Computed values

| Crystal | Symmetry | Case | Theory | Remark | Result |
|---|---|---|---|---|---|
| Ga₃Pt₅ | Cmmm, no. 65 | r²SCAN meta-GGA geometry, axes labelled b, a, c from longest to shortest | HSE06 + Boltzmann transport with a constant relaxation time | the same calculation in r2SCAN missed its lab check on Hall coefficients for a constant mean free path; the lattice has imaginary phonons at 295 K in one or more functionals; so anisotropic that a polycrystal's value can lie far from the mean | weak-field ordinary Hall coefficient at 295 K with the magnetic field along the a axis -0.851 ×10⁻¹⁰ m³/C; ordinary R_H (B ∥ b, B → 0, 295 K) -1.97 ×10⁻¹⁰ m³/C; ordinary Hall resistivity per unit field ρ_H/B at 295 K for weak B along c (negative for electron-like conduction) -0.467 ×10⁻¹⁰ m³/C; ordinary ⟨R_H⟩ (295 K, B → 0, orientation average) -1.10 ×10⁻¹⁰ m³/C |
| pair of neutral K and Sr atoms in vacuum | - | lowest-lying state found, central collision (b = 0), energy in the centre-of-mass frame | scalar-relativistic Hartree-Fock | not checked against measurements | closest-approach distance at 1000 eV 0.551 Å; closest-approach distance at 3000 eV 0.3772 Å |
| the gas-phase ligand exchange MoBr4 + AlCl3 → MoBr3Cl + AlBrCl2 | - | - | collision-limit rate theory on CCSD(T)//ωB97X-D3(BJ) | not checked against measurements; no saddle was found, and the real rate may be far lower | upper limit to log₁₀ k at 100 °C (high-pressure limit, k in cm³ molecule⁻¹ s⁻¹) -10.2; upper limit to log₁₀ k at 200 °C (high-pressure limit, k in cm³ molecule⁻¹ s⁻¹) -9.9; upper limit to log₁₀ k at 300 °C (high-pressure limit, k in cm³ molecule⁻¹ s⁻¹) -9.8; upper limit to log₁₀ k at 400 °C (high-pressure limit, k in cm³ molecule⁻¹ s⁻¹) -9.7 |
| bare Co(0001) | - | surface Co atom (bonded to 9 Co, and to O of the adsorbate; 0.1 Å above the adsorbate-free surface's top heavy atom; one of 4 alike) beside reacted H2O2 (split into 2 × OH (on Co)), coverage 1.19 per nm² | r2SCAN on r2SCAN+rVV10 geometries | other products may be lower | ground-state q_Bader(Co) 0.20 e; Q_Bader of Co (final state, incl. core-hole charge) 0.06 e; m_spin at the Co site (ground state) 1.92 μB; spin moment on the cobalt atom in the core-hole final state 0.60 μB; spread of the Co 2p3/2 initial-state shifts across like atoms (highest minus lowest) 0.05 eV |
| molybdenum monocarbide | P6̄m2, no. 187 | Co diffusion via vacancies, Mo-site substitutional–vacancy pair, vacancy also on the Mo site | r2SCAN | this method missed its lab check | activation energy for diffusion with a frozen-in vacancy concentration 2.47 eV |
| clean copper (111) surface | - | reaction CF3COOH → O2CCF3* + H*, supercell area of 0.88 nm² | RPBE//r2SCAN+rVV10 | not checked against measurements | adsorbed-product state energy with respect to the isolated reactants 0.01 eV |
| O₂/monolayer WS₂, freestanding | - | non-dissociative adsorption, θ = 0.72 nm⁻² | r2SCAN+rVV10 | - | adsorption-induced deformation energy of the surface 0.00 eV; deformation energy of the adsorbate 0.00 eV; interaction energy between the distorted adsorbate and distorted surface -0.11 eV; nonlocal dispersion contribution to the adsorption energy -0.08 eV; ΔZPE_ads 0.01 eV; maximum harmonic frequency of the adsorbate 1621 1/cm |
| pair of neutral Ga and Y atoms in vacuum | - | unrestricted formalism, lowest electronic state obtained | scalar-relativistic r2SCAN | - | expectation value of the S² operator with the atoms 0.3 Å apart 2.00; expectation value of the S² operator with the atoms 0.35 Å apart 2.00; expectation value of the S² operator with the atoms 0.4 Å apart 2.01; expectation value of the S² operator with the atoms 0.45 Å apart 2.01; expectation value of the S² operator with the atoms 0.5 Å apart 2.01; expectation value of the S² operator with the atoms 0.6 Å apart 6.02 |